Compound & Space group & System & Theory & Density of states within about 0.2 eV of the Fermi level [states/eV per atom] \\
\hline
ZrTaGa₄ & P6/mmm & cell parameters taken from ZrScGa₄ & r²SCAN-L & 0.760 \\